- hexagonal ThTl₂F₆ [P6̄2m], neutral vacancy on the thallium sublattice, 27-atom cell: DFT-r2SCAN average nearest-neighbor outward relaxation at the defect site 0.155 Å, max. displacement of host atoms 0.401 Å
- tetragonal La₂MnRh₃Sb₄ [P4̄m2], neutral antimony-on-rhodium antisite (4-fold site), 30-atom cell: DFT-PBEsol average nearest-neighbor outward relaxation at the defect site 0.314 Å, max. displacement of host atoms 0.324 Å
- K3CrH6 [Fm-3m], neutral K vacancy (6-fold site), 40-atom cell: DFT-r2SCAN average nearest-neighbor outward relaxation at the defect site 0.009 Å, max. displacement of host atoms 0.618 Å
- tetragonal SrRh₂Ga₂ [I4/mmm], neutral vacancy on the strontium sublattice, 25-atom cell: DFT-r2SCAN average nearest-neighbor outward relaxation at the defect site -0.009 Å, max. displacement of host atoms 0.046 Å